Simulation summary

With ωB97X-D3(BJ), we obtain for gaseous GeF2(OH)2 (name: difluorodihydroxygermane) a centre-to-ligand Ge–F distance of 1.719 angstrom, a centre-to-ligand Ge–O distance of 1.734 angstrom, a F-Ge-F bond angle of 104 deg, a minimum bond angle θ(F–Ge–O) of 109 deg, a widest F–Ge–O angle of 112 deg and an O-Ge-O bond angle of 109 deg.